Simulation summary

1. monoclinic antimony trisulfide in C2/m, No. 12, (001)-plane biaxial strain: +3%, cell clamped out of plane: r²SCAN+D3(BJ) energy relative to the unstrained cell 10.55 meV/atom, mean in-plane stress, positive in tension 2.027 GPa
2. In2S3 in R-3m, +1% uniaxial strain along [1-100]: PBE+D3(BJ) energy relative to the unstrained cell 0.618 meV/atom, uniaxial stress, positive in tension 0.910 GPa
3. orthorhombic Ga4P2AsSb in Amm2, No. 38, uniaxial strain ∥ [100]: +3%: GFN1-xTB (tight binding) energy relative to the unstrained cell 5.496 meV/atom, uniaxial stress, positive in tension 2.283 GPa
4. monoclinic SnGe3Se4 in Pm, No. 6, uniaxial strain ∥ [100]: +2%: rev-vdW-DF2 energy relative to the unstrained cell 0.584 meV/atom, uniaxial stress, positive in tension 0.401 GPa
5. orthorhombic BaZn2As2 in Pnma, No. 62, uniaxial strain ∥ [100]: +3%: PET-OMAD-S+D3(BJ) (machine-learned potential) energy relative to the unstrained cell 3.004 meV/atom, uniaxial stress, positive in tension 1.598 GPa
6. hexagonal tungsten disulfide in P6_3/mmc, No. 194, +4.5% uniaxial deformation along [1-100], cell otherwise fixed: GFN1-xTB (tight binding) energy relative to the unstrained cell 19.80 meV/atom, uniaxial stress, positive in tension 7.831 GPa
7. tetragonal In6AlP7 in I-4m2, No. 119, (001)-plane biaxial strain: +4.5%, cell clamped out of plane: MACE-MPA-0 (machine-learned potential) energy relative to the unstrained cell 46.26 meV/atom, mean in-plane stress, positive in tension 5.839 GPa
8. stannite-type Cu2HgSiTe4, +1.5% uniaxial deformation along [110], cell otherwise fixed: r2SCAN energy relative to the unstrained cell 1.631 meV/atom, uniaxial stress, positive in tension 1.136 GPa
9. tetragonal VTiCN in P4/mmm, No. 123, uniaxial strain ∥ [001]: -2%: LDA (remark: doubtful) energy relative to the unstrained cell 7.939 meV/atom
10. wurtzite-derived magnesium germanium nitride, uniaxial strain ∥ [001]: -0.75%: PBEsol energy relative to the unstrained cell 0.510 meV/atom, uniaxial stress, positive in tension -1.715 GPa
11. trigonal MgZn3O4 in P3m1, No. 156, +4.5% uniaxial deformation along [0001], cell otherwise fixed: rigid-ion Morse (force field) energy relative to the unstrained cell 12.45 meV/atom, uniaxial stress, positive in tension 7.617 GPa
12. monoclinic zirconia, (001)-plane biaxial strain: +1.5%: PBE energy relative to the unstrained cell 5.678 meV/atom, mean in-plane stress, positive in tension 5.219 GPa
13. monoclinic sodium carbonate, (010)-plane biaxial strain: +3%, cell clamped out of plane: PBE energy relative to the unstrained cell 4.747 meV/atom, mean in-plane stress, positive in tension 2.282 GPa
14. tetragonal MnCo7 in P4/mmm, No. 123, (001)-plane biaxial strain: -2.4%: PBEsol (remark: doubtful) energy relative to the unstrained cell 13.11 meV/atom
15. orthorhombic BaSrZr2O6 in Pmm2, No. 25, uniaxial strain ∥ [100]: -1%: rigid-ion Morse (force field) (remark: doubtful) energy relative to the unstrained cell 1.712 meV/atom, uniaxial stress, positive in tension -3.835 GPa
16. monoclinic PtNiSi2 in Pm, No. 6, shear strain of +4.5% between the [100] and [010] directions: PET-OMAD-S (machine-learned potential) energy relative to the unstrained cell 7.461 meV/atom, shear stress 3.933 GPa